Calculated properties

r2SCAN+D3(BJ) gives Zr₂Sn₂PtS₁₀ in #164 (at 1 GPa) a wavenumber of the lowest-lying optical phonon at the Brillouin zone centre (negative if imaginary) of 18.33 cm^-1.

Hartree-Fock gives LiScNiSi in #216 ((001) in-plane biaxial strain of -1.2%) a wavenumber of the lowest-lying optical phonon at the Brillouin zone centre (negative if imaginary) of 182.2 cm^-1.

GGA-PBEsol predicts that Ag2ZnGa in Cmmm has a wavenumber of the lowest-lying optical phonon at the Brillouin zone centre (negative if imaginary) of -35.33 cm^-1.

GGA-PBEsol gives CaHfSiO₅ in #15 a wavenumber of the lowest-lying optical phonon at the Brillouin zone centre (negative if imaginary) of -58.29 cm^-1, an average high-frequency dielectric constant of 3.616 and a polarization-averaged long-wavelength refractive index of 1.902.